Calculations on InSbSe3 [Cmc21] (uniaxially strained by -3% along [100]) with rVV10 yield a V/N of 27.8 A^3/atom.